First-principles data

According to a learned potential, which relaxed it where DFT didn't, SrSbTe2 (P4/mmm) has an average atomic volume at the MLIP-relaxed geometry of 33.58 Å³/atom, a ΔEf (MLIP-only relaxation) of -0.929 eV atom⁻¹ and an energy above the convex hull after relaxation with a machine-learned potential alone of 135 meV atom⁻¹.
According to a learned potential, which relaxed it where DFT didn't, TiNbRhH2 (P4/nmm) has an average atomic volume at the MLIP-relaxed geometry of 10.41 Å³/atom, a ΔEf (MLIP-only relaxation) of -0.445 eV atom⁻¹ and an energy above the convex hull after relaxation with a machine-learned potential alone of 35 meV atom⁻¹.